## wurtzite-phase Al0.67Sc0.33N (0001) layer between two grounded Rh-terminated RhAl (001) contacts, 8 cation planes thick, ordered alloy with zigzag chains of the rarer cation, CsCl-type RhAl strained to fit the film, abrupt single-domain model, polarized from bottom to top, with one N moved from the film's outermost layer into the electrode at the bottom interface, one per 83 Å², neutral cell
RPBE on r2SCAN+rVV10 geometries results
remark: not checked against measurements; the electrode is strained by up to 5.3%
N transfer energy from the film into the electrode: 3.53 eV

## surface reaction NH2_ads → NH_ads + H_ads on Ti5Si3(0001), Si/Ti termination
harmonic transition-state theory on RPBE//rev-vdW-DF2 results
remark: the program warned about an electronic state
log10(k_1/s⁻¹), forward step, T = 200 °C: 9.0
log10(k_1/s⁻¹), forward step, T = 300 °C: 9.6
log10(k_1/s⁻¹), forward step, T = 400 °C: 10.1
log10 of the backward rate constant in site⁻¹ s⁻¹ at 300 °C and unit coverages: -5.4